First-principles data

transition-state theory on HSE06-D3(BJ)//r2SCAN+rVV10 predicts that MoCl5 adsorbed on a full inhibitor layer of methanesulfonic acid (bound by MeSO3H + OH* → CH3SO3* + H2O; 3.6 per nm²), less one molecule per cell, on OH-terminated amorphous Al2O3 (7.2 OH nm⁻²) (1.11 nm² cell) (remark: not checked against measurements; one patch of a glass that a learned potential made; the adsorbed precursor has a lower state, perhaps behind a barrier; the slab has a lower form; with estimated vibrations) has a Arrhenius activation energy of molecular desorption (400 °C) of 1.13 eV, a log10 of the rate constant of molecular desorption in s⁻¹ (250 °C) of 6.4, a log10 of the rate constant of molecular desorption in s⁻¹ (400 °C) of 8.9 and a log10 of the rate constant of molecular desorption in s⁻¹ (550 °C) of 10.4.

transition-state theory on r2SCAN+rVV10 gives RuO4 adsorbed on a full inhibitor layer of HCOOH (bound by HCOOH + OH* → CHO2* + H2O; 4.1 per nm²) on OH-terminated amorphous SiO2 (4.1 OH nm⁻²) (1.45 nm² cell) (remark: not checked against measurements; one patch of a glass that a learned potential made; the slab has a lower form; with estimated vibrations) a Arrhenius activation energy of molecular desorption (250 °C) of 0.62 eV, a log10 of the prefactor of molecular desorption in s⁻¹ (250 °C) of 15.4, a log10 of the rate constant of molecular desorption in s⁻¹ (150 °C) of 8.0, a log10 of the rate constant of molecular desorption in s⁻¹ (250 °C) of 9.5 and a log10 of the rate constant of molecular desorption in s⁻¹ (350 °C) of 10.4.

transition-state theory on rev-vdW-DF2//r2SCAN+rVV10 gives methoxo(methyl)bis(methylcyclopentadienyl)hafnium adsorbed on a full inhibitor layer of aniline (bound by aniline → C6H6N* + ½ H2; 1.9 per nm²), less one molecule per cell, on clean Ru(0001) surface (1.57 nm² cell) (remark: not checked against measurements; with estimated vibrations) a Arrhenius activation energy of molecular desorption (250 °C) of 1.53 eV, a log10 of the rate constant of molecular desorption in s⁻¹ (150 °C) of 3.1, a log10 of the rate constant of molecular desorption in s⁻¹ (250 °C) of 6.6 and a log10 of the rate constant of molecular desorption in s⁻¹ (350 °C) of 9.0.

transition-state theory on r2SCAN+rVV10 predicts that HfI4 adsorbed on a full inhibitor layer of trimethoxy(propyl)silane (bound by Si(nPr)(OMe)3 → SiC5H13O2* + CH2O* + ½ H2; 2.0 per nm²), less one molecule per cell, on bare W(110) (1.48 nm² cell) (remark: not checked against measurements; the reference layer relaxed to a lower form; with estimated vibrations) has a Arrhenius activation energy of molecular desorption (250 °C) of 4.57 eV, a log10 of the prefactor of molecular desorption in s⁻¹ (250 °C) of 18.8, a log10 of the rate constant of molecular desorption in s⁻¹ (150 °C) of -35.6, a log10 of the rate constant of molecular desorption in s⁻¹ (250 °C) of -25.2 and a log10 of the rate constant of molecular desorption in s⁻¹ (350 °C) of -18.2.